Computed values

Crystal, Space group, Theory, Remark, Heat of formation [eV atom⁻¹]
Cd6S4TeSe, "C2, monoclinic", DFT (PBEsol), -, -0.45
Ir2CoNi, "I-4m2, tetragonal", hybrid DFT (HSE06), doubtful: it includes the strain energy of another functional's geometry, 0.28
Zr3TaC2N2, "R-3m, rhombohedral", DFT (r2SCAN), -, -1.47
CaScCu2Ga2, "P-3m1, trigonal", DFT (r2SCAN), -, -0.50
InSbGeTe4, R3m, DFT (r2SCAN), doubtful: it includes the strain energy of another functional's geometry, -0.19
Ca3Al2Ge4, "C2/m, monoclinic", SOGGA, doubtful: it includes the strain energy of another functional's geometry, -0.51
Cs2SeS2, "Cmc21, orthorhombic", MACE-MPA-0 (machine-learned potential), -, -0.83
LaIrAl, "Pnma, orthorhombic", PET-OMAD-S (machine-learned potential), -, -0.82
CoSn4, "I41/acd, tetragonal", hybrid DFT (HSE06), doubtful: it includes the strain energy of another functional's geometry, 0.11
ZrCoSi, "P4/nmm, tetragonal", DFT-LDA, doubtful: it includes the strain energy of another functional's geometry, -0.93
Mo3Zn2N, "P4132, cubic", GAM, -, 0.04
ZrTi6SnSi3, "R3m, rhombohedral", OFR2, -, -0.59
Hf3ZrBi2P2, P3m1, DFT (PBEsol), -, -0.93
SrAuAg2, "R3m, rhombohedral", hybrid DFT (HSE06), doubtful: it includes the strain energy of another functional's geometry, -0.32
MgY4Zn2Al, "R-3m, rhombohedral", r²SCAN+D3(BJ)-ATM, -, -0.33
Mg5BeS3Te3, Cm, WC, -, -1.03